Computed values

formula & symmetry & theory & result \\
\hline
monoclinic La₂NiO₆Pd & No. 14 & hybrid DFT (HSE06) & calculated smallest valence-to-conduction band separation at the same k-point 2.83 eV \\
Sc3N2S & P63/mmc & hybrid DFT (HSE06) & calculated E_g 0.00 eV \\
BaLa2CrO5 & Immm & r2SCAN+U shifted to the HSE06 gap & calculated onset–gap separation (E_onset − E_gap) 0.18 eV; photon energy hν at the 10 per micron onset of direct absorption 4.93 eV; optical absorption coefficient for vertical transitions at a wavelength of 589 nm 1.9 per μm; ideal solar cell efficiency for a 0.5 μm thick absorber with direct absorption only 21.6 % \\
RbBaGaF6 & P-31c & DFT (r2SCAN) & ΔH_f -3.36 eV per atom \\
orthorhombic Al₂Ru₃Sc & No. 65 & DFT (r2SCAN) & mean Sc Bader volume 9.3 Å³; mean Ru Bader volume 21.5 Å³; mean Al Bader volume 6.0 Å³ \\
trigonal Ag₄Mg₃Y₂ & No. 164 & DFT (r2SCAN) & ρλ product along the least favorable axis 14.0 ×10⁻¹⁶ Ω m² \\
orthorhombic HfNbSi & No. 62 & DFT (r2SCAN) & Nb–Si nearest-neighbor distance 2.60 angstrom; Hf–Si nearest-neighbor distance 2.75 angstrom \\
CsCaTaS4 & P21/m & r2SCAN+rVV10 & mean Cs Bader volume 38.9 Å³; mean Ca Bader volume 14.1 Å³; mean Ta Bader volume 14.0 Å³; mean S Bader volume 34.6 Å³ \\
triclinic C₁₁H₁₇NO₉Zn & No. 1 & r2SCAN+rVV10 & electron effective mass in a direction tilted 15 degrees from the c axis 16 m_0; m_e* at 19° from b 19 m_0 \\
orthorhombic NiSb₂Y₅ & No. 62 & r2SCAN+rVV10 & ΔH_f -0.86 eV per atom \\
cubic CrMn₂Ru & No. 225 & DFT (r2SCAN) & magnetic moment at the Cr site -3.09 μ_B; magnetic moment at the Mn site 3.56 μ_B; magnetic moment at the Ru site 0.34 μ_B \\
tetragonal Cs₂F₇Mn₂Rb & No. 139 & hybrid DFT (HSE06) & largest absolute integrated magnetization in any Mn atomic sphere 4.25 μ_B \\